Computed values

formula; system; method; remark; C_Q(⁶⁷Zn) [MHz]; EFG tensor asymmetry
amorphous InGaZnO4 quenched at 270 K/ps; "Zn atom (bonded to 3 O; to 4 O without the defect; 3.05 Å from the defect) at an O vacancy holding one H (charge +1; as H on metal; the missing O was bonded to 2 In and 2 Zn; nearest metals In at 1.9 Å, In at 2.4 Å, Zn at 2.8 Å, Zn at 2.8 Å and Zn at 3.0 Å)"; DFT-r2SCAN; "such values missed their lab check; a learned potential made the glass"; 55.2; 0.68